According to r2SCAN+rVV10 with HSE06 band edges, LaRhO₃ (100) (Pnma) on top of AlP (110) (F4̄3m) has a band offset VBM(LaRhO₃) − VBM(AlP) of 0.05 eV and a band offset CBM(LaRhO₃) − CBM(AlP) of -0.07 eV.

At the r2SCAN+rVV10 with HSE06 band edges level, Ba₃As₂O₈ (011̄2) (R3̄m) on top of ZnF₂ (100) (P4₂/mnm) shows a band offset VBM(Ba₃As₂O₈) − VBM(ZnF₂) of 2.02 eV and a band offset CBM(Ba₃As₂O₈) − CBM(ZnF₂) of 2.13 eV.

At the r2SCAN+rVV10 with HSE06 band edges level, MoS₂ (0001) (R3m) on top of GeSb₂Te₄ (0001) (R3̄m) shows a band offset VBM(MoS₂) − VBM(GeSb₂Te₄) of -0.96 eV.

According to r2SCAN+rVV10, InAs (110) (F4̄3m) on top of InGaSb₂ (100) (P4̄m2) [zincblende (110)] (remark: not checked against measurements) has a band offset VBM(InAs) − VBM(InGaSb₂) of -0.67 eV and a band offset CBM(InAs) − CBM(InGaSb₂) of -0.50 eV.

At the r2SCAN+rVV10 with HSE06 band edges level, Ba₂SnO₄ (001) (I4/mmm) on top of KMgF₃ (100) (Pm3̄m) shows a band offset VBM(Ba₂SnO₄) − VBM(KMgF₃) of 3.57 eV and a band offset CBM(Ba₂SnO₄) − CBM(KMgF₃) of -1.80 eV.

At the r2SCAN+rVV10 with HSE06 band edges level, PbSe (100) (Fm3̄m) on top of ScAlN₂ (010) (Pmc2₁) [wurtzite (10-10)] shows a band offset VBM(PbSe) − VBM(ScAlN₂) of 1.23 eV.

At the r2SCAN+rVV10 with HSE06 band edges level, ZnSnP₂ (100) (I4̄2d) on top of AlInN₂ (100) (Pmc2₁) [wurtzite (11-20)] shows a band offset VBM(ZnSnP₂) − VBM(AlInN₂) of 1.39 eV and a band offset CBM(ZnSnP₂) − CBM(AlInN₂) of 0.59 eV.

According to r2SCAN+rVV10 with dielectric-dependent hybrid r2SCAN band edges, P-4m2 AlInAs2(100) [zincblende (110)] on I-42d CdSnAs2(110) (remark: not checked against measurements) has a band offset VBM(AlInAs₂) − VBM(CdSnAs₂) of -0.36 eV and a band offset CBM(AlInAs₂) − CBM(CdSnAs₂) of 1.04 eV.

At the r2SCAN+rVV10 with HSE06 band edges level, La₂O₃ (110) (Ia3̄) on top of BaSrTi₂O₆ (100) (I4mm) [perovskite (110)] shows a band offset VBM(La₂O₃) − VBM(BaSrTi₂O₆) of -0.16 eV and a band offset CBM(La₂O₃) − CBM(BaSrTi₂O₆) of 1.45 eV.

According to r2SCAN+rVV10 with HSE06 band edges, I-42d CuGaTe2(110) on Cmc21 BaZnF4(010) has a band offset VBM(CuGaTe₂) − VBM(BaZnF₄) of 5.06 eV and a band offset CBM(CuGaTe₂) − CBM(BaZnF₄) of -0.91 eV.

According to r2SCAN+rVV10 with HSE06 band edges, InGaP₂ (001) (P4̄m2) [zincblende (100)] on top of Pb₂ZrTiO₆ (110) (I4mm) [perovskite (100)] has a band offset VBM(InGaP₂) − VBM(Pb₂ZrTiO₆) of 1.34 eV.

At the r2SCAN+rVV10 with HSE06 band edges level, 4H SiC (112̄0) on top of Fe₂O₃ (011̄2) (R3̄c) shows a band offset VBM(SiC) − VBM(Fe₂O₃) of 1.26 eV and a band offset CBM(SiC) − CBM(Fe₂O₃) of 0.96 eV.